Simulation summary

We ran DFT (PBEsol) on the band of the Sn-O stretch of OH bonded to Hf and Sn (one mode per cell) at the reacting site after the step Sn-O-H* + HfCl4 → Sn-O-HfCl3* + HCl (earlier: SnCl4 binds at O-H and loses Cl as HCl, then H2O replaces the grafted group's Cl with OH, releasing HCl (three times)) on α-cristobalite SiO₂(101) surface with 4.9 single silanol groups per nm² (1.6 nm² cell) (remark: not checked against measurements; the product may have lower forms; less sure, as it couples to atoms that were held) and found that its IR intensity per cell with the field normal to the surface is 0.0 km/mol.